Simulation summary

With DFT-r2SCAN, we obtain for an N dangling bond (backed by two Si) with added H near the interface of SiO2 on Si3N4 (model 2) (1.2 Å into the amorphous Si3N4 from interface 2) (remark: one site in one model; one charge is only metastable; a lower structure may be missing; the same calculation in HSE06 missed its lab check) a Fermi level above the amorphous Si3N4 VBM at which charge states +2 and 0 have equal formation energy of -1.26 eV and a Fermi level above the amorphous Si3N4 VBM at which charge states +1 and 0 have equal formation energy of -2.22 eV.